Computed values

Crystal  Case  Method  Remark  Smallest bonded Si–Si distance [Å]  Largest bond length d(Si–Si) [Å]  Distance from surface Si to the bonded B atom of the adsorbate [Å]
bare Si(100), with buckled dimers (p(2×2))  surface Si atom (bonded to 3 Si, and to B of the adsorbate; 0.2 Å below the adsorbate-free surface's top heavy atom) beside intact adsorbed BCl3, coverage 0.85 per nm²  r2SCAN+rVV10  at best metastable, as a reacted form is lower  2.34  2.39  2.04